- bare Ta(110), ordered monolayer of the amine C4H11N (R-NH2 → RNH2*, R = butyl): r2SCAN+rVV10 on rev-vdW-DF2 geometries (remark: not checked against measurements; a small difference, which magnifies errors) energy change per molecule added on taking the packing density from 3.72 to 4.35 per nm² (negative if energy is released) -1.2 eV, energy change per molecule added on taking the packing density from 4.35 to 5.21 per nm² (negative if energy is released) -0.7 eV